Simulation summary

Within r2SCAN+rVV10 on rescaled r2SCAN geometries, O_i in Ni1 Si1 [Pnma, No. 62] (ground-state site, O source gas: O2) (remark: not checked against measurements) is found to have an energy of solution ΔE_sol (ZPE not included) of -0.06 eV and a solution energy E_sol with r²SCAN ZPE of -0.02 eV.
Within PBEsol on r2SCAN geometries, amorphous AlN with one added Ge atom (charge state +1, EF at midgap, averaged over the lowest-energy site of each cell) (remark: not checked against measurements; a learned potential made the glass; charge or spin leaves the guest in some cells) is found to have a heat of solution relative to bulk Ge of 1.84 eV and a solution energy referenced to the isolated Ge atom of -2.31 eV.
The V_Mo–S complex in C1 Mo2 [Pbcn, No. 60] (S in V_Mo (4 Mo, 2 C nearby), displaced host C, solution energy with vacancy formation, S from H2S, H2 released, μ_Mo = elemental Mo) was studied in r2SCAN+rVV10 on rescaled r2SCAN geometries (remark: not checked against measurements), where its energy of solution ΔE_sol (ZPE not included) equals 2.72 eV and its solution energy E_sol with r²SCAN ZPE equals 2.64 eV.
N_i in B2 Ti1 [P6/mmm, No. 191] (preferred site, N with 2 neighboring B, host B displaced from regular lattice positions, N referenced to gas-phase N2) was studied in DFT (r2SCAN) (remark: not checked against measurements), where its energy of solution ΔE_sol (ZPE not included) equals 4.65 eV and its dissolution energy including zero-point vibrational energy equals 4.70 eV.
Mg_Ti in N2 Ta1 Ti1 [I41/amd, No. 141] (atomically ordered alloy) was studied in optB86b-vdW on r2SCAN geometries (remark: not checked against measurements), where its dissolution energy of Mg with elemental bulk Mg and Ti as reference states equals 0.91 eV.
Interstitial P in Al [Fm-3m] (most stable site, P next to 6 Al, host Al displaced off the lattice sites, P taken from P2 gas) was studied in DFT (r2SCAN) (remark: not checked against measurements), where its energy of solution ΔE_sol (ZPE not included) equals 1.68 eV and its dissolution energy including zero-point vibrational energy equals 1.71 eV.
Within optB86b-vdW on r2SCAN geometries, Hf_Au in Au [Fm-3m, No. 225] (remark: not checked against measurements) is found to have a dissolution energy of Hf, referenced to bulk Hf of -1.84 eV.
amorphous Ru50Zr50 with one added Ga atom (initial guess: largest voids, structure relaxed, mean across sites) was studied in RPBE on r2SCAN geometries (remark: not checked against measurements; a learned potential made the glass), where its heat of solution relative to bulk Ga equals -0.52 eV and its saddle-point energy of the lowest-barrier hop relative to bulk Ga equals 0.52 eV.
Au_Ni in Al3 Ni2 [P-3m1, No. 164] (Δμi ≤ 0 and vacancy E_f ≥ 0 as the only bounds on the rich limits, no limits from other compounds) was studied in DFT (r2SCAN) (remark: not checked against measurements), where its solution energy of Au under Ni-rich conditions, relative to bulk Au equals 0.72 eV and its solution energy of Au under Al-rich conditions, relative to bulk Au equals -0.88 eV.
amorphous MgAl2O4 with one added Rh atom (charge state +2, EF at midgap, averaged over the lowest-energy site of each cell) was studied in r2SCAN+rVV10 on r2SCAN geometries (remark: not checked against measurements; a learned potential made the glass), where its heat of solution relative to bulk Rh equals 3.55 eV and its solution energy referenced to the isolated Rh atom equals -2.24 eV.
Mg_Ti in Si3 Ti5 [P63/mcm, No. 193] (lowest of the nonequivalent sites, elemental-reference or zero-vacancy-energy bounds for the rich limits, equilibrium with other compounds disregarded) was studied in PBEsol on r2SCAN geometries (remark: not checked against measurements), where its solution energy of Mg under Ti-rich conditions, relative to bulk Mg equals 1.43 eV and its solution energy of Mg under Si-rich conditions, relative to bulk Mg equals 0.09 eV.
a-C:H (36% H) containing one added Ir atom (in the 0 charge state, mean over the most stable site of each cell) was studied in HSE06 on r2SCAN geometries (remark: not checked against measurements; the glass is a bond-switching model; charge or spin leaves the guest in some cells), where its solution energy referenced to the isolated Ir atom equals -4.53 eV.
Within DD-PBE0 on r2SCAN geometries, an extra Ge atom in hydrogenated amorphous silicon carbide (SiC:H) with 42% H (charge +2, Fermi level at mid-gap, mean over cells' lowest sites) (remark: not checked against measurements; the glass is a bond-switching model) is found to have a solution energy referenced to the isolated Ge atom of 0.38 eV.
B_i in Ni2 Si1 [Pnma, No. 62] (energetically most favorable site, B supplied by B2H6 precursor, H2 given off) was studied in r2SCAN+rVV10 on rescaled r2SCAN geometries (remark: not checked against measurements), where its energy of solution ΔE_sol (ZPE not included) equals 2.21 eV and its solution energy E_sol with r²SCAN ZPE equals 1.89 eV.
Within optB86b-vdW on r2SCAN geometries, Ag_i in N3 Ta4 [I4/mmm, No. 139] (vacancy-ordered B1 superstructure) (remark: not checked against measurements) is found to have a dissolution energy of Ag, referenced to bulk Ag of 6.43 eV.
Pd interstitial in hydrogenated amorphous silicon nitride (a-SiN:H, 20 at.% H) (charge state -1, EF at midgap, averaged over the lowest-energy site of each cell) was studied in r2SCAN+rVV10 on r2SCAN geometries (remark: not checked against measurements; the glass is a bond-switching model; the guest binds to a flaw of the glass in some cells), where its heat of solution relative to bulk Pd equals 1.88 eV and its solution energy referenced to the isolated Pd atom equals -2.56 eV.